1. AlPd2Nb (space group P4/mmm): rSCAN N(E) within ~0.2 eV of E_F 0.586 states/eV per atom, mean Fermi speed 4.950 10⁵ m/s
2. Al2GeS (space group I-42d), at p = 4 GPa: optB88-vdW calculated direct band gap 1.552 eV
3. CuPdV3 (space group I4mm), under biaxial strain of -1.5% in the (001) plane: GGA-PBEsol N(E) within ~0.2 eV of E_F 0.906 states/eV per atom, strain-induced change in total energy 4.622 meV atom⁻¹, mean biaxial stress (tension positive) -3.424 GPa
4. cubic CaSiO3 perovskite (space group Pm-3m), at 9 GPa: GLLB-SC calculated band-gap energy 7.99 eV
5. NaInTe (space group Cmcm): PET-OMat-S (machine-learned potential) G_VRH 9.90 GPa, aggregate Young's modulus Y (VRH) 25.81 GPa, Poisson's ratio (Voigt–Reuss–Hill average) 0.303, longitudinal wave speed c_L in a polycrystal 2.811 km s⁻¹, speed of sound (shear waves, polycrystal) 1.493 km s⁻¹, elastic Debye temperature θ_D 154.8 K
6. AuIn4 (space group I41/a): r²SCAN V/N 24.7 Å³/atom
7. Sc6BC (space group P2/m), +0.8% biaxial strain in the (001) plane: PET-MAD-S 1.6 (machine-learned potential) V/N 20.7 Å³/atom
8. Pt2TaSe3Te3 (space group Cm), at p = 2 GPa: HSE06+D3(BJ) calculated band-gap energy 0.00 eV
9. NiCu2Fe5 (space group R-3m): MACE-MPA-0 (machine-learned potential) (remark: without LO-TO splitting) highest-frequency Γ mode without LO–TO splitting 219 cm⁻¹
10. LuCaSi2 (space group Amm2): HSE speed of sound (shear waves, polycrystal) 3.313 km s⁻¹, elastic Debye temperature θ_D 390.6 K
11. Y3SbO6 (space group R-3): vdW-DF2 average electron effective mass 3.32 m_e
12. TiZrGe2O8 (space group I-4): HSE calculated direct band gap 4.443 eV
13. Te2Se (space group P6_3mc): r²SCAN+D3(BJ) hole eff. mass (directional harmonic avg.) 0.287 m_e
14. Al2YInN4 (space group P3m1): AK13 average electronic part of the relative permittivity 5.255, long-wavelength index of refraction (isotropic average) 2.292
15. AgCuCo6 (space group Pmm2), at p = 5 GPa: GGA-PBEsol N(E) within ~0.2 eV of E_F 0.984 states/eV per atom, spin polarization near the Fermi level -68.88 %, largest local magnetic moment (spin contribution) 1.752 Bohr magnetons
16. Mg3S2Se (space group P63mc): PET-OMat-S (machine-learned potential) formation energy per atom -1.36 eV/atom
17. Bi2NaS3F (space group P2_1/m): GGA-PBEsol formation energy per atom -0.95 eV/atom
18. PdNiCuSn (space group Pmmm): GGA-PBEsol formation energy per atom -0.26 eV/atom
19. Cu2HPSe4 (space group P1): evGW@r²SCAN calculated band-gap energy 1.11 eV
20. CaCu2Sn2 (space group P4/nmm): revTPSS calculated band-gap energy 0.00 eV
21. BaMnCO3F2 (space group P63/m), spins alternating (0001) planes: PBE0-1/3 magnetic moment 0.00 μ_B/atom
22. Mn3FeNi12 (space group Im-3m): MACE-MPA-0 (machine-learned potential) K_0 197 GPa
23. SrW2O6 (space group P-31m): GGA-PBEsol lowest optical-branch frequency at the BZ center (negative for an imaginary mode) -117.4 cm⁻¹, R at 589 nm 8.247 %, optical constant n at 589 nm 1.806, extinction coefficient at 589 nm 0.005, optical constant n at 193 nm 1.847, extinction coefficient at 193 nm 0.825
24. InNaPH (space group P6_3mc): GGA-PBEsol V/N 19.8 Å³/atom
25. Sn6S5 (space group C2/m): CHGNet 0.3.0 (machine-learned potential) (remark: doubtful: it relaxed to a cell whose proportions differ from the given one's by over 8%) V/N 26.0 Å³/atom
26. PdNa2I6 (space group R-3): vdW-DF-cx (remark: without LO-TO splitting) highest-frequency Γ mode without LO–TO splitting 191 cm⁻¹
27. C8H20AuF6N4P (space group C2/m): HSE06+D3 (remark: doubtful) average electron effective mass 1.90 m_e
28. Mg2SrP2O8 (space group P-3): r²SCAN formation energy per atom -2.99 eV/atom
29. Al4Rh3Pt (space group Im-3m), constrained to the PtNi3Al4 lattice: WC N(E) within ~0.2 eV of E_F 0.495 states/eV per atom
30. Si (space group Pm-3m), +2.25% biaxial strain in the (001) plane: PET-MAD-S 1.6 (machine-learned potential) strain-induced change in total energy 12.37 meV atom⁻¹, mean biaxial stress (tension positive) 5.278 GPa
31. InKS2 (space group Pna2_1), (100) biaxial strain, ε_∥ = +2%, ε_⊥ = 0: GGA-PBEsol calculated band-gap energy 1.95 eV
32. perovskite potassium trifluorozincate (space group Pm-3m), under biaxial strain of -1.2% in the (110) plane: WC average electron effective mass 0.44 m_e